## Au8Sn3Bi3 [C2/m, No. 12]
r2SCAN results
shortest Au–Sn distance: 2.76 Å
nearest-neighbour Au–Au distance: 2.83 Å
shortest Au–Bi distance: 2.88 Å

## LaCuSn2 [Cmcm]
r2SCAN results
CIE L*: 78
CIE a*: 0.00
CIE b*: 3
metric chroma C*ab: 3

## Sc6ZnIn [P4/mmm, No. 123]
r2SCAN results
V/N: 22.2 Å³ per atom

## Hf3Pd4Si4 [Immm]
r2SCAN results
DOS(EF) (with SOC): 0.18 per eV per atom